Simulation summary

compound, space group, case, theory, remark, formation energy E_f [eV]
InBi2Te4, #166, "Bi_i^0, 28 atoms per supercell, pure elements as reference", MS-B86bl, doubtful: it includes the strain energy of another functional's geometry, 1.09